ZnMgSe2 (space group P6_3mc, hexagonal), biaxial ε∥ = +1.2%, (0001) plane by HSE06@PBE → computed direct gap Eg,dir 2.350 eV
niobium diantimonide (space group C2/m, monoclinic), biaxial ε∥ = -2.4%, (010) plane by SCAN → near-Fermi-level density of states (DOS, window half-width ≈ 0.2 eV) 0.168 states/eV per atom